Q: What does r²SCAN give for Sr2Ca2In2N (I41/amd)?
A: The elastic shear modulus is 32.1 GPa, the Young's modulus E is 76.7 GPa, the Poisson's ratio (μ) is 0.20, the volumetric mass density is 4.30 g/cm3, the bulk modulus B is 42.0 GPa and the universal anisotropy index A^U is 0.19.

Q: What does r²SCAN give for orthorhombic O5Sm2Ti?
A: The elastic shear modulus is 65.3 GPa, the Young's modulus E is 170 GPa, the Poisson's ratio (μ) is 0.30, the volumetric mass density is 6.25 g/cm3, the bulk modulus B is 141 GPa and the universal anisotropy index A^U is 0.23.